Calculated properties

scission of SiHI$_{2}$* into SiI$_{2}$* and H* on the (011) face of PtSi terminated by Si (axes b < a < c) by rev-vdW-DF2 => r(Si···H) of the scissile bond in the transition structure 2.00 Å, magnitude of the TS imaginary frequency with the slab atoms held fixed 186 cm-1, transition-state net Bader charge of the adsorbate -0.25 e, zero-point energy correction to the forward activation energy -0.07 eV